DFT results

rhombohedral GeSi₃C₃Sn (No. 160) by GGA-PBE => electronic density of states near the Fermi level (within about 0.2 eV) 0.137 states/eV per atom